{"formula": "bare W(110) surface", "case": "(cyclopentadienyl)tris(dimethylamido)hafnium adsorbed on a full inhibitor layer of butanethiol (bound by BuSH → C4H9S* + ½ H2; 6.1 per nm²), 1.48 nm² cell, gas at 10 Pa", "xc": "transition-state theory on optB88-vdW//r2SCAN+rVV10", "remark": "not checked against measurements; with estimated vibrations", "log₁₀ of the equilibrium fractional surface coverage of the undissociated molecule at 250 °C, reactions excluded": -9.1}
{"formula": "α-cristobalite SiO2(101) with 4.9 OCH3 per nm²", "case": "MoOCl4 adsorbed, 1.63 nm² cell, gas at 10 Pa", "xc": "transition-state theory on HSE06-D3(BJ)//r2SCAN+rVV10", "remark": "not checked against measurements", "log₁₀ of the equilibrium fractional surface coverage of the undissociated molecule at 250 °C, reactions excluded": -7.0}
{"formula": "bare amorphous HfO2", "case": "tricarbonyl(trimethylenemethane)ruthenium adsorbed on a full inhibitor layer of aniline (bound by aniline → C6H6N* + H*; 1.7 per nm²), less one molecule per cell,, 1.19 nm² cell, gas at 10 Pa", "xc": "transition-state theory on rev-vdW-DF2//r2SCAN+rVV10", "remark": "not checked against measurements; one patch of a glass that a learned potential made; the reference layer relaxed to a lower form; with estimated vibrations", "log₁₀ of the equilibrium fractional surface coverage of the undissociated molecule at 250 °C, reactions excluded": -6.0}
{"formula": "amorphous Si3N4 with surface densities of 4.3 NH2 and 4.3 NH per nm²", "case": "bis(N,N'-diisopropylacetamidinato)manganese adsorbed, 2.33 nm² cell, gas at 10 Pa", "xc": "transition-state theory on optB88-vdW//r2SCAN+rVV10", "remark": "not checked against measurements; one patch of a glass that a learned potential made; the adsorbed molecule has a nearly broken bond; the slab has a lower form", "log₁₀ of the equilibrium fractional surface coverage of the undissociated molecule at 250 °C, reactions excluded": -4.4}
{"formula": "bare Ru(0001)", "case": "bis(ethylcyclopentadienyl)ruthenium adsorbed on a full inhibitor layer of butylsilane (bound by SiH3(nBu) → SiC4H10* + H2; 6.3 per nm²), less one molecule per cell,, 1.57 nm² cell, gas at 10 Pa", "xc": "transition-state theory on r2SCAN+rVV10", "remark": "not checked against measurements; the reference layer relaxed to a lower form; with estimated vibrations", "log₁₀ of the equilibrium fractional surface coverage of the undissociated molecule at 250 °C, reactions excluded": -9.0}
{"formula": "TiN (100), bare", "case": "MoO2Cl2 adsorbed on a full inhibitor layer of iodoethane (bound by EtI → C2H5* + I*; 1.7 per nm²), 1.78 nm² cell, gas at 10 Pa", "xc": "transition-state theory on rev-vdW-DF2//r2SCAN+rVV10", "remark": "not checked against measurements; with estimated vibrations", "log₁₀ of the equilibrium fractional surface coverage of the undissociated molecule at 400 °C, reactions excluded": 0.0}
{"formula": "bare Mo(110)", "case": "bis(ethylbenzene)molybdenum adsorbed on a full inhibitor layer of butylphosphonic acid (bound by BuPO3H2 → PC4H10O3* + ½ H2; 5.9 per nm²), less one molecule per cell,, 1.54 nm² cell, gas at 10 Pa", "xc": "transition-state theory on rev-vdW-DF2//r2SCAN+rVV10", "remark": "not checked against measurements; the reference layer relaxed to a lower form; with estimated vibrations", "log₁₀ of the equilibrium fractional surface coverage of the undissociated molecule at 250 °C, reactions excluded": -10.4}
{"formula": "bare Cu(111) surface", "case": "bis(ethylcyclopentadienyl)ruthenium adsorbed on a full inhibitor layer of p-toluidine (bound by toluidine → C7H8N* + ½ H2; 4.0 per nm²), less one molecule per cell,, 1.48 nm² cell, gas at 10 Pa", "xc": "transition-state theory on rev-vdW-DF2//r2SCAN+rVV10", "remark": "not checked against measurements; with estimated vibrations", "log₁₀ of the equilibrium fractional surface coverage of the undissociated molecule at 250 °C, reactions excluded": -8.3}